crystal; case; functional; remark; result
C2H2 adsorbed on α-quartz SiO2(0001) with 9.7 × 10¹⁴ geminal silanols per cm²; non-dissociative adsorption, θ = 0.70 nm⁻²; r2SCAN+rVV10; this method missed its lab check; electronic adsorption energy ΔE_ads, exothermic negative -0.25 eV
N2H4 on Cl-precovered Mo(110) (8.9 Cl/nm²); slab cell with a surface area of 1.12 nm²; r2SCAN+rVV10//rev-vdW-DF2; "the same calculation in rev-vdW-DF2 missed its lab check on clean surfaces; the layer rearranges into a higher form than its reference, and a lower one may exist"; "adsorbate binding energy (negative = attractive) -0.48 eV; coverage-induced change in adsorption energy from the clean surface (positive if weaker) 1.40 eV"
CF adsorbed on bare TiSi2(001), Strukturbericht type C54; non-dissociative adsorption, θ = 0.64 nm⁻²; RPBE; "not checked against measurements; may include a relaxation of the slab itself; the thin slab distorts; the surface is metastable, as it has a lower form; at best metastable, as a reacted form is lower in r2SCAN+rVV10"; electronic adsorption energy ΔE_ads, exothermic negative -4.62 eV
AlMeCl2 adsorbed on bare RuAl(110); non-dissociative adsorption, θ = 1.00 nm⁻²; r2SCAN+rVV10; "this method missed its lab check; counts from the monomer, though the vapour can be largely dimers; at best metastable, as a reacted form is lower in r2SCAN+rVV10"; electronic adsorption energy ΔE_ads, exothermic negative -2.40 eV
HF on non-hydrogen-terminated diamond(100)(2×1) with symmetric dimer rows; non-dissociative adsorption, θ = 0.99 nm⁻²; RPA+rSE@PBEsol//r2SCAN+rVV10; "not checked against measurements; probably bound too strongly, as single excitations are large"; electronic adsorption energy ΔE_ads, exothermic negative -0.16 eV
SiH4 adsorbed on bare α-MoO3(010); coverage 0.77 per nm², intact; RPBE-D3//r2SCAN+rVV10; "not checked against measurements; at best metastable, as a reacted form is lower in r2SCAN+rVV10"; electronic adsorption energy ΔE_ads, exothermic negative -0.17 eV
atomic Cl adsorbed on Si-terminated tetragonal MoSi2(112) precovered with 8.1 Cl per nm²; 1.24 nm² cell; RPBE//rev-vdW-DF2; "the same calculation in rev-vdW-DF2 missed its lab check on clean surfaces; the surface itself rearranges; the layer has a lower arrangement that the search missed; may include a further rebuilding of the surface"; "adsorbate binding energy (negative = attractive) -1.74 eV; coverage-induced change in adsorption energy from the clean surface (positive if weaker) 1.72 eV"
GaMe3 adsorbed on bare monoclinic HfO2(-111); non-dissociative adsorption, θ = 0.76 nm⁻²; r2SCAN+rVV10; not checked against measurements; electronic adsorption energy ΔE_ads, exothermic negative -1.60 eV